With r2SCAN, we obtain for Be on Ga's site next to Si on Ga's site in zinc-blende GaAs (F-43m) (charge 0, Cs symmetry, local vibrational mode: the 4th highest of 6) an isotope shift of the harmonic wavenumber (³⁰Si in place of ²⁸Si at the defect's Si) of -10.2 cm-1. Calculations on the aqueous equilibrium [Zn(C10H12N2O8)]²⁻ + H2O ⇌ [Zn(C10H12N2O8)(OH)]³⁻ + H⁺ (ligand, in any protonation state: ethylenediaminetetraacetate) with PBE0-D3(BJ)/SMD//B3LYP-D4 with no outer waters and a literature proton hydration energy (remark: the same calculation in ωB97M-V/SMD missed its lab check; the method's mean absolute error on like measurements is 4.1 log units) yield a pKa at 25 °C of 21.6. Calculations on the reaction Ti(N(CH3)2)3(Cp)* → Ti(cyclo[CCHCHCHCH])(N(CH3)2)3* + H* on Si-terminated C54-TiSi2(111) precovered with 8.8 Si per nm² (1.82 nm² cell) with RPBE//rev-vdW-DF2 (remark: the search may have missed a lower arrangement of the layer; the barrier may be too low, as DFT didn't follow the whole path; the clean surface was searched harder than the layer) yield an energy of the transition state less that on the clean surface, both relative to the gas of -0.03 eV. Calculations on gaseous Ni(CO)3(OH2) (name: aquatricarbonylnickel) with binary-encounter-Bethe (BEB) theory on G0W0 levels//ωB97X-D3(BJ) (remark: not checked against measurements) yield a peak total electron-impact ionization cross section of 16.2 Å² and an electron energy at the peak of the ionization cross section of 101 eV. Calculations on a substitutional chlorine impurity (Cl_O) in an amorphous oxide of In and Ga in the atomic ratio 1:1 with HISS (remark: a learned potential made the glass; not checked against measurements; a lower hop is often missed; one hop doesn't show how mobile it is) yield a standard deviation over sites of the lowest single-hop barrier (charge +1, Cl moves to another place) of 0.86 eV. Calculations on a vacancy of Sb next to interstitial H in zinc-blende GaSb (F-43m) (charge 0, Cs symmetry, local vibrational mode: the highest of 3, mainly a stretch of Ga-H) with r2SCAN yield an isotope shift of the harmonic wavenumber (D in place of the defect's H) of -524.9 cm-1 and a harmonic H/D wavenumber ratio (D in place of the defect's H) of 1.404. With optB86b-vdW on r²SCAN geometries, we obtain for yttrium impurity atoms dissolved in HfB<sub>2</sub> (hafnium diboride) (P6/mmm, hexagonal) (rich limits set by the pure elements or spontaneous vacancies, ignoring other compounds) (remark: the same calculation in r2SCAN missed its lab check; may not be converged with the cell's size; this route is in doubt) an equilibrium activation energy of diffusion by Hf vacancies, from its most stable site (Hf-rich) of 11.34 eV and an equilibrium activation energy of diffusion by Hf vacancies, from its most stable site (B-rich) of 8.21 eV. With HSE06 on r²SCAN geometries, we obtain for an O atom (bonded to 1 Ga and 3 Zn; 3.68 Å from the defect) at an O vacancy (charge 0; the missing O was bonded to 2 In and 2 Zn; nearest metals In at 1.8 Å, In at 1.9 Å, Zn at 2.0 Å, Zn at 2.6 Å and Ga at 3.7 Å) in amorphous In-Ga-Zn oxide (In:Ga:Zn = 5:1:6) (remark: such values missed their lab check; a learned potential made the glass) a quadrupole coupling C_Q of ¹⁷O of -1.89 MHz. With PBEsol, we obtain for a defect pair of the H interstitial and a vacancy on the S sublattice in 2H-molybdenum disulphide (P6<sub>3</sub>/mmc, hexagonal) (2H polytype, at the measured lattice, charge -1, C3v symmetry, local vibrational mode: the highest of 2) a harmonic wavenumber of 1082 cm-1. With r2SCAN, we obtain for an O atom (bonded to 2 In and 2 Zn at 1.95 to 2.21 Å) in amorphous 2:3:1 indium-gallium-zinc oxide (defect-free, quenched sample 3) (remark: such values missed their lab check; a learned potential made the glass; the sign means little, as η is near 1) a quadrupole coupling C_Q of ¹⁷O of -1.91 MHz and a field-gradient asymmetry η of 0.98. With optB86b-vdW on r²SCAN geometries, we obtain for substitutional In on the Ta site in TaC (tantalum carbide) (Fm-3m, cubic) (remark: not checked against measurements) a solution energy (against bulk In and bulk Ta) of 5.24 eV. Calculations on the band of the symmetric Ru-N stretch of N bonded to two C and two Ru (mixed with the motion of the slab's own bonds; one mode per cell) at the reacting site before the step SiMe3* → SiMe2* + Me* (earlier: SiMe3(NMe2) dissociates at its bond to NMe2) on bare Ru(0001) (1.0 nm² cell) with rev-vdW-DF2 (remark: such values missed their lab check in r2SCAN+rVV10) yield a harmonic wavenumber of 299 cm-1.